Computed values

r2SCAN meta-GGA run on trigonal CsNp(AsO4)2 in P-3 finished: V/N = 19.0 A^3/atom